Simulation summary

crystal, symmetry, functional, result
Mg2Y3Ag, "P4/mmm, #123", PBEsol+SOC, density of electronic states g(E) within roughly 0.2 eV on either side of the Fermi level 1.072 states/eV per atom
CuAuSn, "P4_2/mmc, #131", mBEEF, density of electronic states g(E) within roughly 0.4 eV on either side of the Fermi level 0.361 states/eV per atom